crystal & space group & system & method & result \\
\hline
ordered La$_{2}$Se$_{2.5}$S$_{0.5}$ & Immm & - & r2SCAN+rVV10 & average La Bader charge 1.87 e; average Se Bader charge -1.23 e; average S Bader charge -1.35 e \\
W3Mo5 & Im-3m & - & r2SCAN & absorptive part of the interband relative permittivity at 3 eV 24; absorptive part of the interband relative permittivity at 5 eV 26 \\
RhMo$_{3}$B$_{3}$ & Cmcm & - & r2SCAN & average Bader volume per Mo atom 12.7 Å^3; average Bader volume per Rh atom 14.2 Å^3; average Bader volume per B atom 8.0 Å^3 \\
SnAu$_{8}$Cu$_{2}$ & Cmmm & 119Sn Mössbauer spectrum & r2SCAN & isomeric shift of Sn referred to CaSnO$_{3}$ or SnO$_{2}$ 1.92 mm/s; Mössbauer quadrupole splitting of tin -0.98 mm/s; electric field gradient (EFG) V$_{zz}$ at tin nuclei 10.9 ×10²¹ V/m²; asymmetry parameter η of the Sn EFG tensor 0.72 \\
TaRbCl$_{6}$ & C2/c & - & r2SCAN+rVV10 & hole mass m$_{h}$ at 11 degrees from [101] 4.8 m0; hole mass m$_{h}$ at 11 degrees from [10$\bar{1}$] 7.9 m0; m$_{h}$* (∥ b) 9.1 m0 \\
LuPoBr & Pmmn & - & r2SCAN+rVV10 & electric field gradient (EFG) V$_{zz}$ at lutetium nuclei 8.04 ×10²¹ V/m²; asymmetry parameter η of the Lu EFG tensor 0.25; unsigned quadrupole coupling constant (QCC) of Lu 679 MHz; highest Lu NQR frequency 145 MHz; electric field gradient (EFG) V$_{zz}$ at polonium nuclei 11.1 ×10²¹ V/m²; asymmetry parameter η of the Po EFG tensor 0.59 \\
NbCu$_{2}$EuSr$_{2}$O$_{8}$ & I4/mcm & - & r2SCAN+U & enthalpy of formation -2.6 eV/atom \\
TbRh3C & Pm-3m & - & r2SCAN & N(E$_{F}$) 0.10 per eV per atom \\
GaAu$_{2}$AgSr & I$\bar{4}$m2 & - & r2SCAN & cell volume per atom 22 Å^3/atom \\
Bi3O2Se3 & I4/mmm & - & r2SCAN+rVV10 & Bi 6s orbital occupancy per atom 1.9; band center ε_6s − E$_{VBM}$ of occupied Bi states -10.05 eV; Bi 6p orbital occupancy per atom 1.7; band center ε_6p − E$_{VBM}$ of occupied Bi states -4.15 eV; O 2p orbital occupancy per atom 4.9; band center ε_2p − E$_{VBM}$ of occupied O states -3.88 eV \\
RbSnSb & R3m & - & HSE06 & calculated E$_{g}$^dir 0.83 eV; calculated SOC-corrected band gap 0.68 eV; calculated direct gap E$_{g}$,dir with spin-orbit coupling included 0.71 eV \\
ScCe$_{2}$Cs$_{3}$Te$_{6}$ & C2/m & - & HSE06 & calculated E$_{g}$^dir 2.49 eV \\